DFT results

When the reaction O-H* + MoO2Cl2 → O-MoO2Cl* + HCl at a full inhibitor layer of butanethiol (bound by BuSH + OH* → C4H9S* + H2O; 3.1 per nm²) on a-Ta₂O₅ slab with 4.7 surface OH per nm² (in-plane cell area 1.27 nm²) is calculated with r2SCAN+rVV10 (remark: one patch of a glass that a learned potential made; the slab has a lower form), the qB(reacting O, TS) from Bader charge analysis is -1.19 e, the qB(reacting H, TS) from Bader charge analysis is 0.51 e, the qB(reacting Mo, TS) from Bader charge analysis is 2.57 e and the qB(reacting Cl, TS) from Bader charge analysis is -0.57 e.